* monoclinic ZrO2, Ti(Zr), charge -1, spin 1/2, about C1 symmetry, nucleus: Zr with 7 O at 2.08 to 2.27 Å, 3.45 Å from the atom with the most spin: HSE06 spin density integrated over the atom's Voronoi cell 0.002 electrons, atomic s spin population ρs (PAW sphere) 0.001 electrons, integrated d spin density inside the atomic PAW sphere 0.001 electrons
* quartz (SiO2) [P3221], Li(i)-Al(Si) associate, charge +1, spin 1/2, about C1 symmetry, nucleus: Si with 4 O at 1.59 to 1.69 Å, 1.69 Å from the atom with the most spin: HSE06 (remark: HSE06, which gave the structure, may spread the hole too far) spin density integrated over the atom's Voronoi cell -0.015 electrons, atomic s spin population ρs (PAW sphere) -0.004 electrons, PAW-sphere p spin population of the atom -0.010 electrons, integrated d spin density inside the atomic PAW sphere -0.005 electrons
* α-Al2O3, C(O)-C(O) associate, charge +1, spin 1/2, about C1 symmetry, nucleus: Al with 5 O at 1.86 to 1.97 Å and 1 C at 2.04 Å, 2.78 Å from the atom with the most spin: HSE06 spin density integrated over the atom's Voronoi cell 0.046 electrons, atomic s spin population ρs (PAW sphere) 0.012 electrons, PAW-sphere p spin population of the atom 0.016 electrons, integrated d spin density inside the atomic PAW sphere 0.006 electrons
* tetragonal rutile SnO2, Hg(Sn), charge -1, spin 1/2, about C2h symmetry, nucleus: Hg with 6 O at 2.14 to 2.31 Å, part of the defect and with the most spin: DD-PBE0 on HSE06 geometries spin density integrated over the atom's Voronoi cell 0.284 electrons
* tetragonal SrTiO3 [I4/mcm], Co on Ti's site, charge +1, spin 1, about C1 symmetry, nucleus: Ti with 6 O at 1.84 to 2.11 Å, 3.96 Å from the atom with the most spin: HSE06 (remark: a lower, rearranged state exists; some of the distortion may be the host's own) spin density integrated over the atom's Voronoi cell -0.001 electrons, PAW-sphere p spin population of the atom -0.003 electrons, integrated d spin density inside the atomic PAW sphere 0.003 electrons
* 4H-SiC [P63mc], F(C)-C(Si) associate, 4H polytype, charge +2, spin 1/2, on the hexagonal site of Si and the quasi-cubic site of C, about Cs symmetry, nucleus: Si with 4 C at 1.87 to 1.92 Å, 2.69 Å from the atom with the most spin, mean of 2 alike: DD-PBE0 on HSE06 geometries spin density integrated over the atom's Voronoi cell 0.038 electrons
* zinc-blende GaP, V(P)-Si(Ga) associate, charge -1, spin 1/2, about C1 symmetry, nucleus: Ga with 3 P at 2.39 to 2.41 Å, with the most spin: HSE06 (remark: a lower, rearranged state exists) spin density integrated over the atom's Voronoi cell 0.399 electrons, atomic s spin population ρs (PAW sphere) 0.148 electrons, PAW-sphere p spin population of the atom 0.179 electrons, integrated d spin density inside the atomic PAW sphere -0.002 electrons
* A-type La2O3, N(O)-N(O) associate, charge +3, spin 1/2, on the O site with 4 La at a mean 2.39 Å and the O site with 4 La at a mean 2.39 Å, about Ci symmetry, nucleus: La with 6 O at 2.34 to 2.71 Å and 1 N at 2.98 Å, 2.98 Å from the atom with the most spin, mean of 2 alike: PBEsol on HSE06 geometries spin density integrated over the atom's Voronoi cell 0.002 electrons
* monoclinic HfO2 [P21/c], Sn(Hf)-Lu(Hf) associate, charge +1, spin 1, about C1 symmetry, nucleus: Sn with 6 O at 2.00 to 2.14 Å, part of the defect, 4.49 Å from the atom with the most spin: PBEsol on HSE06 geometries spin density integrated over the atom's Voronoi cell -0.004 electrons
* wurtzite GaN [P63mc], Mn on Ga's site next to P on N's site, charge 0, spin 2, about C3v symmetry, nucleus: P with 1 Mn at 2.24 Å and 3 Ga at 2.24 Å, part of the defect, 2.24 Å from the atom with the most spin: DD-PBE0 on HSE06 geometries spin density integrated over the atom's Voronoi cell -0.158 electrons
* diamond cubic Si, F(i)-Te(Si) associate, charge 0, spin 1/2, about C3v symmetry, nucleus: Si with 4 Si at 2.35 to 2.36 Å, 3.68 Å from the atom with the most spin, mean of 6 alike: HSE06 (remark: the cell is far too small for this state; sensitive to the k-mesh) spin density integrated over the atom's Voronoi cell 0.012 electrons, atomic s spin population ρs (PAW sphere) 0.001 electrons, PAW-sphere p spin population of the atom 0.001 electrons, integrated d spin density inside the atomic PAW sphere 0.001 electrons
* HfSiO4 [I41/amd], Bi on Hf's site, charge 0, spin 1/2, about D2d symmetry, nucleus: Si with 4 O at 1.62 to 1.63 Å, 3.67 Å from the atom with the most spin, mean of 4 alike: PBEsol on HSE06 geometries spin density integrated over the atom's Voronoi cell 0.004 electrons
* wurtzite AlN [P63mc], V(Al)-Si(Al) associate, charge -1, spin 1/2, about C1 symmetry, nucleus: Si with 4 N at 1.68 to 1.81 Å, part of the defect, 5.02 Å from the atom with the most spin: PBEsol on HSE06 geometries spin density integrated over the atom's Voronoi cell 0.000 electrons
* ordered Hf0.5Zr0.5O2 [Pc], Ti(Hf)-F(O) associate, polar orthorhombic phase, Hf and Zr in alternate (001) planes, charge -1, spin 1, on the O site with 2 Hf and 1 Zr at a mean 2.11 Å, about C1 symmetry, nucleus: Hf with 7 O at 2.06 to 2.29 Å, 3.5 Å from the atom with the most spin: DD-PBE0 on HSE06 geometries spin density integrated over the atom's Voronoi cell 0.004 electrons
* beta-Si3N4, Ir(Si), charge -1, spin 1, about Cs symmetry, nucleus: Ir with 5 N at 1.94 to 2.51 Å, part of the defect and with the most spin: r2SCAN on HSE06 geometries (remark: the ground state is unsure) spin density integrated over the atom's Voronoi cell 1.164 electrons
* cubic InP [F-43m], P(In)-P(In) associate, charge +1, spin 1/2, about C1 symmetry, nucleus: In with 4 P at 2.54 to 2.67 Å, 2.55 Å from the atom with the most spin: r2SCAN on HSE06 geometries (remark: this charge is never the stable one) spin density integrated over the atom's Voronoi cell 0.031 electrons
* rutile TiO2 [P42/mnm], Mg on Ti's site next to a vacancy of O, charge -1, spin 1/2, about C1 symmetry, nucleus: O with 3 Ti at 1.88 to 2.04 Å, 2.04 Å from the atom with the most spin, mean of 2 alike: r2SCAN on HSE06 geometries spin density integrated over the atom's Voronoi cell 0.010 electrons
* diamond-cubic Ge [Fd-3m], Sb on Ge's site next to a vacancy of Ge, at the measured lattice, charge -1, spin 1, about C3v symmetry, nucleus: Ge with 4 Ge at 2.45 to 2.48 Å, 4.26 Å from the atom with the most spin, mean of 6 alike: PBEsol on HSE06 geometries (remark: the ground state is unsure; probably depends on the cell's size) spin density integrated over the atom's Voronoi cell 0.031 electrons
* orthorhombic Si2N2O [Cmc21], Ni(Si), charge +1, spin 5/2, about C1 symmetry, nucleus: Si with 1 O at 1.61 Å and 3 N at 1.71 to 1.76 Å, 3.12 Å from the atom with the most spin: r2SCAN on HSE06 geometries spin density integrated over the atom's Voronoi cell 0.004 electrons
* bixbyite Y2O3, N(O)-Ca(Y) associate, charge +2, spin 1, on the Y site with 6 O at a mean 2.28 Å, about C1 symmetry, nucleus: Y with 5 O at 2.13 to 2.28 Å and 1 N at 2.67 Å, 2.67 Å from the atom with the most spin: r2SCAN on HSE06 geometries spin density integrated over the atom's Voronoi cell 0.013 electrons
* β-Ga2O3, Ir(Ga), charge +2, spin 1, on the Ga site with 6 O at a mean 2.00 Å, about Cs symmetry, nucleus: Ir with 6 O at 1.91 to 2.01 Å, part of the defect and with the most spin: r2SCAN on HSE06 geometries spin density integrated over the atom's Voronoi cell 1.107 electrons
* zinc-blende GaAs [F-43m], V(Ga)-As(Ga) associate, charge 0, spin 1/2, about C1 symmetry, nucleus: As with 4 Ga at 2.45 to 2.47 Å, 4.05 Å from the atom with the most spin: DD-PBE0 on HSE06 geometries (remark: probably depends on the cell's size) spin density integrated over the atom's Voronoi cell 0.039 electrons